amorphous form of InGaZnO4, In atom (neighbours O at 2.01, 2.03, 2.12 and 2.12 Å; nearest metal In at 3.02 Å; 2.21 Å from the defect) at an O vacancy (charge +1; the missing O was bonded to 2 In and 1 Ga; nearest metals In at 2.1 Å, In at 2.2 Å, Ga at 3.0 Å, In at 3.2 Å and Ga at 3.5 Å) | LAK on r2SCAN geometries (remark: not checked against measurements; a learned potential made the glass; it may ionize in a larger cell; the isotropic part lacks core polarization; this form is never the stable one in HSE06) | isotropic hyperfine parameter a for In-115 381 MHz | ¹¹⁵In HFCC (smallest-magnitude principal component) 360 MHz | ¹¹⁵In hyperfine coupling tensor principal component (intermediate in magnitude) 363 MHz | largest-magnitude principal value of the ¹¹⁵In hyperfine tensor 422 MHz